Simulation summary

KCo2S2 [I4/mmm], (103) surface | DFT (r2SCAN) | surface energy: 0.46 J/m²
Mg2MnVO4 [P2/m] | DFT (r2SCAN) | density: 4.64 g/cm³ | energy above competing phases: 65 meV/atom | cohesive energy: 5.34 eV/atom
InI₂ [Pnna, no. 52] | HSEsol | formation energy: -0.57 eV per atom
RuLi₃O₄ [P2/c, no. 13] | DFT (r2SCAN) | largest atomic moment: 1.44 μB | magnetisation: 0.00 T | lead of parallel spins over the best other order: -28 meV per magnetic atom
PtSb2S4 [P4/ncc] | HSE06+D3 | volume: 23.2 Å³ per atom
TiW2O6 [Cmmm] | r2SCAN+U | density: 8.03 g/cm³ | energy above competing phases: 245 meV/atom
TaCN₃ [Cmc2₁, no. 36] | r2SCAN+rVV10 | density: 7.34 g/cm³ | energy above competing phases: 221 meV/atom | cohesive energy: 6.58 eV/atom
Os₃TiZr₃Si₂ [P6̄2m, no. 189] | DFT (r2SCAN) | net magnetic moment: 0.00 μB per atom